Calculated properties

## Li$_3$AsSe$_4$ in Pmn2$_1$, No. 31
r2SCAN results
D$_{calc}$: 3.55 g/cm3
decomposition energy (negative if stable): 15 meV per atom
cohesive energy: 3.05 eV/atom

## Rh2Al3 in P-3m1
r2SCAN results
net magnetic moment μ: 0.00 μB per atom